Within mTASK, Hf3PtS3Se5 [P3m1] (ε_biax = -2% in the (0001) plane) is found to have a theoretical VBM–CBM gap of 0.55 eV.

Ti3Ir2NiAl3 [P-62m] was studied in HSE06 hybrid DFT, where its atomic volume equals 14.6 Å³/atom.